| compound | symmetry | method | largest site-resolved magnetic moment [μB] | spontaneous magnetization [T] | spin polarization ratio at the Fermi energy (absolute value) [%] | energy of the lowest non-ferromagnetic order relative to the ferromagnetic state [meV per magnetic atom] |
|---|---|---|---|---|---|---|
| MnGa$_2$ | P4/mmm | r2SCAN | 2.53 | 0.00 | 0.00 | -30 |